First-principles data

interstitial H near the SiO2/Si(001) interface under 1.5% biaxial compressive strain, within amorphous SiO2, 1.4 Å off interface 1, attached to 1 Si in charge state q = +1, to 1 O in charge state q = -1; TASK (remark: one site in one model; one charge is only metastable; its rebonding leaves an atom further out short of a bond; the H stays a proton, with its electrons on the stack's own atoms; the same calculation in HSE06 missed its lab check); Et − Ev (+1/0), Si 1.35 eV; Et − Ev (+1/-1), Si 1.08 eV; Et − Ev (0/-1), Si 0.81 eV